{"formula": "rhombohedral Au2Ag2SnSb", "sg": "R3m", "xc": "rev-vdW-DF2", "volume per atom [A^3/atom]": 23}
{"formula": "orthorhombic K2Tl2SeS3", "sg": "Fmm2", "xc": "GGA-PBEsol", "incompressibility [GPa]": 23}
{"formula": "orthorhombic CaYIr2Ga", "sg": "Imm2", "case": "+3% shear deformation between [001] and [100]", "xc": "PET-MAD-S 1.6 (machine-learned potential)", "lowest q = 0 optical phonon frequency ν_opt (minus sign if imaginary) [1/cm]": 84.51}
{"formula": "InGa4P3As2", "sg": "R3m", "xc": "TASK", "calculated direct gap E_g,dir [eV]": 1.696}
{"formula": "rhombohedral ordered MgS0.5Te0.5", "sg": "R3m", "case": "+4.5% biaxial strain parallel to (0001)", "xc": "HSE12", "calculated direct gap E_g,dir [eV]": 2.737}
{"formula": "tetragonal Ge3Si2C", "sg": "I-4m2", "xc": "PET-OMAD-S (machine-learned potential)", "remark": "without LO-TO splitting", "highest Γ-point phonon frequency [1/cm]": 545}
{"formula": "orthorhombic ScSbS2F2", "sg": "Pmn21", "xc": "HSE06+D3(BJ)", "volume per atom [A^3/atom]": 20}
{"formula": "monoclinic ordered Lu2Se2.5S0.5", "sg": "Pm", "xc": "r2SCAN meta-GGA", "lowest q = 0 optical phonon frequency ν_opt (minus sign if imaginary) [1/cm]": 40.38}
{"formula": "Ga4NAs3", "sg": "Amm2", "case": "on the lattice of Al4NAs3", "xc": "HSE03", "density of states N(E) averaged over approximately E_F ± 0.2 eV [states/eV per atom]": 0.075}
{"formula": "monoclinic Mo3S5Se", "sg": "Cm", "xc": "HISS+SOC", "calculated E_gap [eV]": 0.0}
{"formula": "cubic Lu2CuAu", "sg": "Fm-3m", "xc": "r2SCAN meta-GGA", "density of states N(E) averaged over approximately E_F ± 0.2 eV [states/eV per atom]": 0.499, "mean Fermi speed [10⁵ m/s]": 5.526}
{"formula": "trigonal Mg2HgZn5Se8", "sg": "P3m1", "xc": "r2SCAN meta-GGA", "volume per atom [A^3/atom]": 24}
{"formula": "rhombohedral MgIn2TiO6", "sg": "R3", "xc": "MACE-MPA-0 (machine-learned potential)", "C44 [GPa]": 62.19, "Poisson's ratio (Voigt–Reuss–Hill average)": 0.302, "aggregate compressional wave velocity V_P [km s⁻¹]": 6.471, "polycrystalline transverse sound velocity [km s⁻¹]": 3.446, "Θ_D (elastic) [K]": 503.8}
{"formula": "orthorhombic CaAg2SiS4", "sg": "I222", "xc": "GGA-PBEsol", "volume per atom [A^3/atom]": 20}
{"formula": "RhIn", "sg": "P63/mmc", "case": "on the lattice of PdIn", "xc": "r2SCAN meta-GGA", "density of states N(E) averaged over approximately E_F ± 0.2 eV [states/eV per atom]": 0.923, "free-carrier plasma energy averaged over all directions [eV]": 3.461, "bare in-plane plasma frequency ω_p,ab [eV]": 3.593, "Drude plasma energy ħω_p along the c axis [eV]": 3.183, "orientationally averaged ρλ figure of merit [10⁻¹⁶ Ω m²]": 18.56, "(ρλ)_ab [10⁻¹⁶ Ω m²]": 18.01}
{"formula": "orthorhombic BaCaCdSb2", "sg": "Cmc21", "xc": "SevenNet-0 (machine-learned potential)", "remark": "without LO-TO splitting", "highest Γ-point phonon frequency [1/cm]": 148}
{"formula": "monoclinic Fe5Ga", "sg": "C2/m", "case": "uniaxial strain ε = +2.4% along [010]", "xc": "r2SCAN meta-GGA", "density of states N(E) averaged over approximately E_F ± 0.2 eV [states/eV per atom]": 0.499, "spin polarization ratio near the Fermi energy [%]": -24.37, "largest local spin magnetic moment μ_spin [μB]": 2.748, "E(ε) − E(0) [meV atom⁻¹]": 5.175, "σ_uniaxial (tensile > 0) [GPa]": 5.572}
{"formula": "orthorhombic PtGeSi", "sg": "Imm2", "xc": "GGA-PBEsol", "remark": "without LO-TO splitting", "highest Γ-point phonon frequency [1/cm]": 275}
{"formula": "cubic TiNiCuIn", "sg": "F-43m", "xc": "GGA-PBEsol", "incompressibility [GPa]": 152}
{"formula": "tetragonal Ta2Ti2GeSi", "sg": "P4mm", "case": "+2.25% shear deformation between [110] and [001]", "xc": "r2SCAN meta-GGA", "remark": "without LO-TO splitting", "highest Γ-point phonon frequency [1/cm]": 420}
{"formula": "tetragonal Nb3V3C5N", "sg": "P4/mmm", "xc": "r²SCAN+D3(BJ)", "formation energy per atom [eV/atom]": -0.7}
{"formula": "triclinic ZnAsSe2S", "sg": "P-1", "xc": "DFT-LDA", "CBM effective mass [m_e]": 0.15}
{"formula": "tetragonal YGaOSe2", "sg": "P4/nmm", "xc": "r2SCAN meta-GGA", "lowest q = 0 optical phonon frequency ν_opt (minus sign if imaginary) [1/cm]": -125.8}
{"formula": "tetragonal LaCoBN", "sg": "P4/nmm", "xc": "GGA-PBEsol", "formation energy per atom [eV/atom]": -1.0}